{"formula": "MnZn5Se6", "sg": "Pmm2", "case": "point defect Bi_{Se} (site 4 of 4), 1 of 12 replaced", "xc": "HSE06", "total magnetization of the cell [μB]": 9, "max. atomic spin moment ms [μB]": 4.348}
{"formula": "ordered AlP0.2As0.8", "sg": "Cm", "case": "point defect Ge_{Al} (site 1 of 5), 1 of 15 replaced", "xc": "PBE", "remark": "doubtful", "total magnetization of the cell [μB]": 0.197, "max. atomic spin moment ms [μB]": 0.028}
{"formula": "Lu2TaNbO8", "sg": "P2", "case": "point defect F_{O} (site 2 of 4), 1 of 16 replaced", "xc": "PBE", "total magnetization of the cell [μB]": 1}
{"formula": "PbSn2C3", "sg": "P3m1", "case": "point defect In_{Sn} (site 2 of 2), 1 of 8 replaced", "xc": "PBEsol", "remark": "doubtful", "total magnetization of the cell [μB]": 0.191, "max. atomic spin moment ms [μB]": 0.010}
{"formula": "sulfur", "sg": "P3121", "case": "point defect Bi_{S}, 1 of 27 replaced", "xc": "PBEsol+D3", "total magnetization of the cell [μB]": 1, "max. atomic spin moment ms [μB]": 0.273}
{"formula": "tetragonal STO", "sg": "I4/mcm", "case": "point defect Ta_{Ti}, 1 of 8 replaced", "xc": "WC", "remark": "doubtful", "total magnetization of the cell [μB]": 0.025, "max. atomic spin moment ms [μB]": 0.004}
{"formula": "GaScAl2O6", "sg": "R3", "case": "point defect Sn_{Sc}, 1 of 4 replaced", "xc": "TASK", "total magnetization of the cell [μB]": 1, "max. atomic spin moment ms [μB]": 0.355}
{"formula": "silica", "sg": "P1", "case": "neutral point defect V_{Si} (site 3 of 4), supercell size: 24 atoms", "xc": "PBE", "total magnetization of the cell [μB]": 1.996, "max. atomic spin moment ms [μB]": 0.643}
{"formula": "CsTiF3", "sg": "Pm-3m", "case": "neutral point defect V_{Cs}, supercell size: 40 atoms", "xc": "vdW-DF-cx", "total magnetization of the cell [μB]": 15, "max. atomic spin moment ms [μB]": 1.640}
{"formula": "AlPSe4", "sg": "C2", "case": "neutral point defect V_{Al}, supercell size: 36 atoms", "xc": "r2SCAN+D3(BJ)", "total magnetization of the cell [μB]": 1, "max. atomic spin moment ms [μB]": 0.236}
{"formula": "diamond cubic silicon", "case": "point defect Mn_{Si}, 1 of 54 replaced", "xc": "HSE06", "total magnetization of the cell [μB]": 1, "max. atomic spin moment ms [μB]": 2.990}
{"formula": "thortveitite-type scandium disilicate", "case": "point defect Mg_{Sc}, x_Mg = 16.7%", "xc": "PBE", "total magnetization of the cell [μB]": 0.999, "max. atomic spin moment ms [μB]": 0.217}
{"formula": "SnGeSi4N8", "sg": "Pm", "case": "neutral point defect V_{Si} (site 1 of 4), supercell size: 28 atoms", "xc": "PBEsol", "total magnetization of the cell [μB]": 4.002, "max. atomic spin moment ms [μB]": 0.581}
{"formula": "Li6SbBi", "sg": "R-3m", "case": "point defect Sn_{Bi}, biaxial ε∥ = -0.5% in (0001) ({111} in cubic indices), 1/4 substitution", "xc": "PBE", "remark": "doubtful", "total magnetization of the cell [μB]": 0.397, "max. atomic spin moment ms [μB]": 0.083}
{"formula": "Al5PAs3Sb", "sg": "R3m", "case": "Sn substituting for As (site 1 of 3), 1 in 12", "xc": "PBE", "remark": "doubtful", "total magnetization of the cell [μB]": 0.078, "max. atomic spin moment ms [μB]": 0.025}
{"formula": "ordered Zr0.5Ti0.5S2", "sg": "P-3m1", "case": "neutral point defect V_{S} (next to 3 Zr), supercell size: 24 atoms", "xc": "LDA", "remark": "doubtful", "total magnetization of the cell [μB]": 0.486, "max. atomic spin moment ms [μB]": 0.123}
{"formula": "Sc3InAlN5", "sg": "Imm2", "case": "neutral point defect V_{Sc} (site 3 of 3), supercell size: 30 atoms", "xc": "PBE", "remark": "doubtful", "total magnetization of the cell [μB]": 0.243, "max. atomic spin moment ms [μB]": 0.061}
{"formula": "ordered Ge2.5Si0.5N4", "sg": "I-4", "case": "neutral point defect Cu_{i}, supercell size: 28 atoms", "xc": "PBEsol", "remark": "doubtful: the moment doesn't fit the electron count, so bands are partly filled on this k-mesh", "total magnetization of the cell [μB]": 0.778, "max. atomic spin moment ms [μB]": 0.124}
{"formula": "cadmium metastannate", "sg": "R32", "case": "point defect Al_{Sn}, 1 of 6 replaced", "xc": "PBE+D3(BJ)", "total magnetization of the cell [μB]": 0.999, "max. atomic spin moment ms [μB]": 0.136}
{"formula": "In2GaAlO6", "sg": "P-6m2", "case": "point defect Pb_{In}, 1 of 6 replaced", "xc": "r2SCAN", "total magnetization of the cell [μB]": 0.960, "max. atomic spin moment ms [μB]": 0.254}
{"formula": "yttrium orthoaluminate", "sg": "R32", "case": "neutral point defect V_{Y}, supercell size: 40 atoms", "xc": "r2SCAN", "total magnetization of the cell [μB]": 3, "max. atomic spin moment ms [μB]": 0.466}
{"formula": "ordered Ga0.25Al0.75N", "sg": "P-43m", "case": "neutral point defect V_{N}, supercell size: 32 atoms", "xc": "PBEsol", "total magnetization of the cell [μB]": 1, "max. atomic spin moment ms [μB]": 0.150}
{"formula": "Li2ZrTeO6", "sg": "R3", "case": "point defect Nb_{Te}, 1 of 4 replaced", "xc": "revPBE", "total magnetization of the cell [μB]": 1, "max. atomic spin moment ms [μB]": 0.096}
{"formula": "ordered Si2.5Ge0.5N4", "sg": "Cc", "case": "point defect Ga_{Si} (site 2 of 5), 1 of 10 replaced", "xc": "mBJ", "total magnetization of the cell [μB]": 1, "max. atomic spin moment ms [μB]": 0.551}